{"compound": "Al3AsP2", "space_group": "Imm2", "method": "WC", "theoretical minimum vertical band gap [eV]": 1.485}
{"compound": "diamond cubic Si", "expt.": "shear modulus 63.7 GPa (300 K, sqrt(C44(C11-C12)/2) from single-crystal constants), Young's modulus 160 GPa (diamond), C11 166 GPa (diamond, single crystal, pure), C12 64 GPa (single crystal, 300 K), C44 79.62 GPa (diamond, 298 K, p-type, 410 ohm cm, ultrasound), Poisson's ratio 0.223 (isotropic aggregate from single-crystal elastic data)", "method": "DFT (PBEsol)", "G_Hill [GPa]": 61.19, "E_VRH [GPa]": 150.7, "C11 [GPa]": 156.1, "C12 [GPa]": 62.38, "C44 [GPa]": 73.14, "VRH Poisson's ratio": 0.232}
{"compound": "MoN4Nb2Ti", "space_group": "P-6m2", "method": "DFT (PBEsol)", "average DOS within approximately ±0.4 eV of the Fermi level [states/eV per atom]": 0.455}
{"compound": "AlGaN6Sc4", "space_group": "Cmmm", "method": "hybrid DFT (HSE06)", "remark": "doubtful: it includes the strain energy of another functional's geometry", "mixing energy relative to Sc2GaN3 and Sc2AlN3 in the I4/mmm structure [meV per atom]": 1.236}
{"compound": "(010) arsenopyrite AsFeS surface", "system": "5.6 Å thick", "method": "hybrid DFT (HSE06)", "remark": "doubtful", "IP [eV]": 5.14}
{"compound": "lonsdaleite (C)", "space_group": "P63/mmc", "system": "(0001) surface, 14.6 Å film, hydrogen-capped", "expt.": "bulk C (diamond, Fd-3m): smallest direct gap 7.12 eV (natural diamond, onset of direct absorption, optical absorption)", "method": "HSE06@PBE", "theoretical minimum vertical band gap [eV]": 2.971}
{"compound": "(110) GeSiZr surface", "space_group": "F222", "system": "8.9 Å thick", "method": "DFT (PBEsol)", "nearest-neighbor distance averaged over all atoms [Å]": 2.628, "height difference between the highest and lowest nuclei in the film [Å]": 8.037, "min. internuclear distance [Å]": 2.538}
{"compound": "CuGaSSe", "space_group": "Cc", "system": "substitutional I on the S site, +0.75% (001) epitaxial strain ({001} in tetragonal indexing), dopant fraction 1/8", "expt.": "undoped CuGaSSe (I-42d): optical gap 1.92 eV (temperature not clearly stated, probably 77 K, absorption)", "method": "vdW-DF-C09", "theoretical largest gap near EF [eV]": 0.296, "theoretical E_LUMO − E_HOMO [eV]": 0.000}
{"compound": "ordered SnSi1.5Ge0.5C2", "space_group": "Cm", "system": "neutral C-on-Si antisite defect (next to 4 C), 30-atom supercell, elemental reference states", "method": "PET-MAD-S 1.6 (machine-learned potential)", "E_f [eV]": 5.15}
{"compound": "ordered SnS1.25Te0.75", "space_group": "Cm", "system": "substitutional Al on the Sn site (site 4 of 4), 12.5% Al doping", "method": "PBE+D3(BJ)", "unit-cell parameter a [Å]": 25.42, "cell length b [Å]": 3.711, "unit-cell parameter c [Å]": 6.578, "⟨d⟩ from the doped site to its 6 NNs [Å]": 2.543, "relative change in mean atomic volume [%]": -2.004}
{"compound": "B2CTe", "space_group": "P3m1", "system": "2D sheet, 2 monolayers", "method": "DFT-LDA", "theoretical bandgap [eV]": 0.00}
{"compound": "Li8SnWO8", "space_group": "P-1", "method": "SCAN", "remark": "doubtful: it includes the strain energy of another functional's geometry", "mixing energy relative to Li4WO4 and Li4SnO4 in the I4/m structure [meV per atom]": -73.92}